Calculated properties

| Crystal | Space group | Case | Method | Remark | Result |
|---|---|---|---|---|---|
| wurtzite GaN | P63mc | Os on Ga's site, charge 0, spin 1/2, about Cs symmetry, nucleus: Ga with 4 N at 1.92 to 1.95 Å, 3.36 Å from the atom with the most spin, mean of 2 alike | DD-PBE0 on HSE06 geometries | the isotropic part lacks core polarization | isotropic hf interaction constant a of ⁶⁹Ga 122 MHz; axial hyperfine coupling constant b of ⁶⁹Ga (with A∥ = a + 2b) 5.03 MHz |
| lone Ta adatom at a square-microfaceted A step on Ni(111) | - | - | transition-state theory on r²SCAN+rVV10 with RPBE's prefactor | this method missed its lab check on barriers; the adatom is metastable, as it's lower once it enters or rearranges the surface; the prefactor is assumed, and may be tenfold off; only a scale, as the barrier is under 3 kT | step-down rate per path via exchange with a step-edge atom at 25 °C 1.2e+12 s⁻¹; step-down rate per path via exchange with a step-edge atom at 100 °C 1.4e+12 s⁻¹; step-down rate per path via exchange with a step-edge atom at 250 °C 1.6e+12 s⁻¹; step-down rate per path via exchange with a step-edge atom at 400 °C 1.8e+12 s⁻¹ |
| vdW heterobilayer (top layer MgCl2, bottom layer GaS, parallel orientation, AbbA CaB stacking) | - | stacking written from the bottom layer up, anion sites capitalized, lattice mismatch fully accommodated by strain | optB86b-vdW | not checked against measurements | energy measured from the AbbA BcA stacking sequence -0.31 meV per unit cell; interlayer distance between facing atomic planes 3.131 Å; electrostatic potential offset between vacuum plateaus (top minus bottom) 106.0 mV; interlayer shear phonon frequency with the layers treated as rigid 18.4 cm^-1; interlayer breathing mode of rigid layers 37.4 cm^-1 |
| GaAl3P4 | P-43m, no. 215 | C-on-Ga substitution (C(Ga)), ordered compound, μi set to the pure elements | r²SCAN with HSE06 band edges | not checked against measurements | formation energy ΔEf with the Fermi level at the center of the bandgap 4.63 eV; most stable charge state with the Fermi level at midgap 1 e |
| amorphous In-Ga-Zn oxide (In:Ga:Zn = 5:1:3) | - | O atom (bonded to 2 In and 2 Zn; 3.56 Å from the defect) at an O vacancy (charge 0; the missing O was bonded to 3 In and 1 Zn; nearest metals Zn at 1.7 Å, In at 2.0 Å, In at 2.2 Å, In at 2.8 Å and Zn at 3.0 Å) | LAK on r²SCAN geometries | such values missed their lab check; a learned potential made the glass; it may ionize in a larger cell | ¹⁷O C_Q 2.28 MHz |
| InSb (F-43m) with O on 6.25% of the Sb sites (9.0×10²⁰ cm⁻³) | - | periodic array of neutral dopants, at the undoped r2SCAN+rVV10 lattice, no spin-orbit coupling | TASK on r²SCAN geometries | not checked against measurements; its carriers are neither clearly free nor bound; the conduction band edge is ill-defined | energy shift on doping of the lowest component of the split conduction band minimum -1.177 eV; CB-edge spectral weight in the lowest split level 55 %; shift of the second-lowest split CBM level upon doping 1.251 eV; spectral weight (split conduction band edge, 2nd-lowest level) 39 % |
| a-InGaZnO (In:Ga:Zn = 3:1:1) | - | Zn atom (bonded to 4 O at 1.87 to 2.05 Å), undefected host, quenched structure no. 7 | r²SCAN with semicore states | such values missed their lab check; a learned potential made the glass | C_Q (e²qQ/h) of ⁶⁷Zn -27.8 MHz |
| hydroxylated anatase TiO2(001) surface (4.7 terminal OH/nm²) | - | N atom (bonded to 3 H, and to Ti of the surface) of intact adsorbed NH3, adsorption density 0.78 nm⁻² | PBEsol ΔSCF on r²SCAN+rVV10 geometries | not checked against measurements; the real surface's full reconstruction is left out; at best metastable, as a reacted form is lower | EB(N 1s) − EB(N 1s of N bonded to 3 H in gas-phase NH3) 0.24 eV |